Mg5Zr3 [I4/mmm] by PET-OMAD-S (machine-learned potential) -> elastic stiffness coefficient c44 50.39 GPa, Hill-averaged Poisson ratio 0.297, longitudinal wave velocity of the polycrystalline aggregate 5.059 km/s, vt (polycrystal) 2.720 km/s, Debye temperature ΘD from the average sound velocity 325.3 K